Calculations on Ca4Ni2CuC5 (space group C2/m) with r2SCAN yield a dNN(C–C) of 1.29 Å, a shortest Ni–C bond length of 1.80 Å, a shortest Cu–C bond length of 1.91 Å and a shortest Ca–C bond length of 2.54 Å.